hexagonal bismuth phosphate (P3121)
functional: DFT (r2SCAN)
heat of formation: -2.08 eV atom⁻¹
lab value: BiPO4 (monoclinic, P21/c): formation enthalpy = -1173 kJ/mol

Hf2ZrSb (Cmcm)
functional: DFT (r2SCAN)
heat of formation: -0.49 eV atom⁻¹

rubidium tetraperoxoniobate (I-42m)
functional: hybrid DFT (HSE06)
heat of formation: -1.39 eV atom⁻¹

K4Au8Ga (C2/m)
functional: DFT (r2SCAN)
heat of formation: -0.38 eV atom⁻¹

SmFe2Co2B (Cmm2)
functional: DFT (r2SCAN)
heat of formation: -0.19 eV atom⁻¹

Ti2Ge3Si (Pmma)
functional: DFT (r2SCAN)
heat of formation: -0.43 eV atom⁻¹

Zr10Al6N (P-31m), ISPIN = 1
functional: DFT (r2SCAN)
heat of formation: -0.16 eV atom⁻¹

LiLa4RhO8 (Cmmm)
functional: DFT (r2SCAN)
heat of formation: -3.02 eV atom⁻¹

Cu8Al15SiO32 (C2/m)
functional: r²SCAN+U
heat of formation: -2.61 eV atom⁻¹

SrPd (Cmcm)
functional: DFT (r2SCAN)
heat of formation: -0.61 eV atom⁻¹

Co2AsTe2 (P63/mmc)
functional: DFT (r2SCAN)
heat of formation: -0.15 eV atom⁻¹

VMo2O6 (Pmn21)
functional: r²SCAN+U
heat of formation: -2.18 eV atom⁻¹

TlCuZrSe3 (Cmcm)
functional: DFT (r2SCAN)
heat of formation: -1.03 eV atom⁻¹

NaDySe2 (R-3m)
functional: r²SCAN+rVV10
heat of formation: -2.00 eV atom⁻¹

AgTi8O12(SO4)7 (P1)
functional: DFT (r2SCAN)
heat of formation: -2.02 eV atom⁻¹

SrP3 (C2/m)
functional: DFT (r2SCAN)
heat of formation: -0.78 eV atom⁻¹